Simulation summary

compound & case & functional & remark & φ (uncoated substrate) [eV] \\
\hline
bare Ru(0001) & ordered monolayer of the phosphonic acid C6H6F9O3P (R-PO(OH)2 → RPO3H* + ½ H2, R = 1H,1H,2H,2H-perfluorohexyl), 2.65 molecules per nm², 1 per cell & optB88-vdW on rev-vdW-DF2 geometries & not checked against measurements; noisy by about 0.05 eV & 5.33 \\
bare Ta(110) & ordered monolayer of the carboxylic acid C13H10O2 (R-COOH → RCOO* + ½ H2, R = biphenyl-4-yl), 5.21 molecules per nm², 2 per cell & BEEF-vdW on rev-vdW-DF2 geometries & not checked against measurements & 5.01 \\
clean Ir(111) & ordered monolayer of the sulfonic acid C6H6O3S (R-SO3H → RSO3* + ½ H2, R = phenyl), 4.49 molecules per nm², 2 per cell & r²SCAN+rVV10 on rev-vdW-DF2 geometries & not checked against measurements & 5.64 \\
clean Al(111) & ordered monolayer of the phosphonic acid C12H11O3P (R-PO(OH)2 → RPO3H* + ½ H2, R = biphenyl-4-yl), 4.15 molecules per nm², 2 per cell & optB88-vdW on rev-vdW-DF2 geometries & not checked against measurements; noisy by about 0.05 eV & 4.22 \\
clean (110) facet of RuO$_{2}$ & ordered monolayer of the amine C6H7N (R-NH2 → RNH2*, R = phenyl), 2.55 molecules per nm², 1 per cell & BEEF-vdW on rev-vdW-DF2 geometries & not checked against measurements; r2SCAN+rVV10's magnetism here may be an artefact & 5.78 \\
clean Ag(111) & ordered monolayer of the amine C10H6F17N (R-NH2 → RNH2*, R = 1H,1H,2H,2H-perfluorodecyl), 2.32 molecules per nm², 1 per cell & optB88-vdW on rev-vdW-DF2 geometries & not checked against measurements; noisy by about 0.05 eV & 4.78 \\
clean Au(111) & ordered monolayer of the phosphonic acid C11H26NO3P (R-PO(OH)2 → RPO3H* + ½ H2, R = 11-aminoundecyl), 3.92 molecules per nm², 2 per cell & optB88-vdW on rev-vdW-DF2 geometries & not checked against measurements; noisy by about 0.05 eV; without the herringbone reconstruction & 5.51 \\
bare Ti(0001) & ordered monolayer of the amine C10H6F17N (R-NH2 → RNH2*, R = 1H,1H,2H,2H-perfluorodecyl), 2.69 molecules per nm², 1 per cell & BEEF-vdW on rev-vdW-DF2 geometries & not checked against measurements; r2SCAN+rVV10's magnetism here may be an artefact & 4.53 \\